rev-vdW-DF2 predicts that O absorbed interstitially below the ferromagnetic Co(0001) surface (O coverage 4.2 atoms/nm² (2 per cell), most weakly bound atom at its most stable site 2.15–4.3 Å below the surface, the rest staying adsorbed) (remark: this method missed its lab check on pure metals) has an E − E(O on surface) of 2.47 eV.
r²SCAN+rVV10 on rescaled rev-vdW-DF2 geometries predicts that subsurface interstitial O in stepped Rh(211) (O coverage 5.6 atoms/nm² (4 per cell), most weakly bound atom at its most stable site 2.15–4.3 Å below the surface, the rest staying adsorbed) (remark: the same calculation in rev-vdW-DF2 missed its lab check on pure metals; the slab may have a lower magnetic state) has an E − E(O on surface) of 2.77 eV.